First-principles data

compound, symmetry, method, result, measured
RhSbS3, "R-3, #148", vdW-DF3-opt2, density 5.01 g/cm³; energy above competing phases 109 meV/atom, -
Sc2Ba3P4, "I4_1/acd, #142", r2SCAN, density 3.74 g/cm³; energy above competing phases 94 meV/atom; cohesive energy 4.44 eV/atom, -
SnCu4Te4, "P-1, #2", r2SCAN+rVV10, density 6.59 g/cm³; energy above competing phases 39 meV/atom; cohesive energy 3.43 eV/atom; states at Fermi level 0.29 per eV per atom, -
BaB2C4, "Cmcm, #63", r2SCAN+rVV10, density 3.68 g/cm³; cohesive energy 6.81 eV/atom; states at Fermi level 0.039 per eV per atom, -
PtCuS2, "Pnnm, #58", r2SCAN+rVV10, density 7.70 g/cm³; energy above competing phases 67 meV/atom; cohesive energy 4.44 eV/atom; states at Fermi level 0.66 per eV per atom, -
CoBa4S5, "Pnma, #62", r2SCAN, density 4.36 g/cm³; energy above competing phases 44 meV/atom; cohesive energy 4.77 eV/atom, -
AuInHfO5, P4212, r2SCAN, density 10.34 g/cm³; energy above competing phases 126 meV/atom; cohesive energy 5.23 eV/atom, -
Ga2Cu2O5, "P-1, #2", r2SCAN, density 6.00 g/cm³; energy above competing phases 97 meV/atom; cohesive energy 4.48 eV/atom, -
Sn2O, "P-1, #2", r2SCAN+rVV10, density 5.91 g/cm³; energy above competing phases 44 meV/atom; cohesive energy 4.19 eV/atom; states at Fermi level 0.02 per eV per atom, -
Pd3Ni2, "P-3m1, #164", r2SCAN, density 10.73 g/cm³; energy above competing phases 70 meV/atom; cohesive energy 4.27 eV/atom; states at Fermi level 0.92 per eV per atom, -
CrTaTi, "Cmmm, #65", r2SCAN, density 9.58 g/cm³; energy above competing phases 112 meV/atom; cohesive energy 5.27 eV/atom; states at Fermi level 0.87 per eV per atom, -
GaS2, Cc, r2SCAN+rVV10, density 3.12 g/cm³; cohesive energy 3.59 eV/atom, -
Pt3Si, "Cmcm, #63", r2SCAN, density 16.52 g/cm³; cohesive energy 6.03 eV/atom; states at Fermi level 0.363 per eV per atom, "Pt3Si (α, low-temperature, GePt3 type, C2/m): density = 17.56 g/cm³"
WFe3O6, "Ia-3, #206", r2SCAN+U, density 6.81 g/cm³; energy above competing phases 143 meV/atom, -
HfRhAg2O5, "P1, #1", r2SCAN, density 8.25 g/cm³; energy above competing phases 72 meV/atom; cohesive energy 5.09 eV/atom; states at Fermi level 0.16 per eV per atom, -
TaAgSb2S6, "Pbcn, #60", r2SCAN+rVV10, density 5.47 g/cm³; energy above competing phases 5 meV/atom; cohesive energy 4.12 eV/atom, -
Zn3O, C2, r2SCAN, density 6.61 g/cm³; energy above competing phases 37 meV/atom; cohesive energy 2.60 eV/atom; states at Fermi level 0.11 per eV per atom, -
CuMnC2O6, "P2/c, #13", r2SCAN+U, density 4.02 g/cm³; energy above competing phases 4 meV/atom, -
Ir2SrO5, "Pmma, #51", r2SCAN, density 9.84 g/cm³; cohesive energy 5.24 eV/atom; states at Fermi level 0.32 per eV per atom, -
Mo2Au2CoTe5, "P-1, #2", r2SCAN+rVV10, density 8.72 g/cm³; energy above competing phases 54 meV/atom; cohesive energy 3.87 eV/atom; states at Fermi level 0.17 per eV per atom, -
GeBPO5, "P2_1/c, #14", r2SCAN+rVV10, density 3.47 g/cm³; energy above competing phases 65 meV/atom; cohesive energy 5.70 eV/atom, -
ZnScN, Pbcm, r2SCAN, density 5.60 g/cm³; energy above competing phases 23 meV/atom; cohesive energy 4.86 eV/atom; states at Fermi level 0.09 per eV per atom, -
Mo2SrO5, "C2/m, #12", r2SCAN, density 6.20 g/cm³; energy above competing phases 63 meV/atom; cohesive energy 5.85 eV/atom; states at Fermi level 0.13 per eV per atom, -
NbLa2O4, "Cm, #8", r2SCAN, density 6.64 g/cm³; energy above competing phases 96 meV/atom; cohesive energy 6.87 eV/atom; states at Fermi level 0.12 per eV per atom, -